First-principles data

a-InGaZnO₄ (low density, 4.75 g/cc), Ga atom (bonded to 4 O at 1.78 to 1.91 Å), pristine structure from quench run 8 | HSE06 on r2SCAN geometries (remark: such values missed their lab check; a learned potential made the glass) | ⁷¹Ga NMR quadrupolar coupling parameter C_Q: 28.3 MHz
Al3Sc (space group Pm-3m), free-standing 1.18 nm thick (111) film, 5 atomic layers, with 3.5 O atoms/nm² adsorbed in an ordered layer on the top face | DFT (r2SCAN) (remark: this method missed its lab check on elements' work functions) | WF (avg. of top and bottom faces): 4.31 eV
single iridium atom on the (211) face of tungsten | transition-state theory on RPBE with PBEsol's prefactor (remark: the same calculation in r2SCAN+rVV10 missed its lab check on barriers) | Γ_hop per path in the second easiest direction at 25 °C: 3.8e-09 s⁻¹ | Γ_hop per path in the second easiest direction at 100 °C: 4.9e-05 s⁻¹ | Γ_hop per path in the second easiest direction at 250 °C: 2.4 s⁻¹ | Γ_hop per path in the second easiest direction at 400 °C: 940 s⁻¹
an isolated pair of neutral Zr and Ag atoms, lowest electronic state found, head-on collision, by centre-of-mass energy | scalar-relativistic CCSD(T) (remark: not checked against measurements) | distance of closest approach at 1 eV: 2.071 Å | distance of closest approach at 3 eV: 1.927 Å | distance of closest approach at 10 eV: 1.686 Å | distance of closest approach at 30 eV: 1.434 Å | distance of closest approach at 100 eV: 1.155 Å | distance of closest approach at 300 eV: 0.919 Å